DFT results

With a dielectric-dependent hybrid + spin-orbit coupling, we obtain for the β-Ga2O3/β-Al0.5In0.5GaO3 heterojunction (substrate: β-Al0.5In0.5GaO3(001)) a conduction band discontinuity ΔE_c (positive if higher in β-Al0.5In0.5GaO3) of 0.088 eV, a theoretical E_g(β-Ga2O3) of 4.697 eV and a theoretical E_g(β-Al0.5In0.5GaO3) of 4.664 eV.
With r²SCAN, we obtain for the a-ZrO2/Nb3Ca interface (remark: a learned potential made the glass) a separated-electrode WF of 2.888 eV and a work per unit area to separate the interface without relaxation of 3.320 J/m^2.
Calculations on the FeGe–diamond(100) interface with r²SCAN yield a γ_int of 3.41 J/m^2.
Calculations on the SrMoO4(112)–K(110) interface with r2SCAN+rVV10 yield a metal–substrate distance of 1.41 angstrom.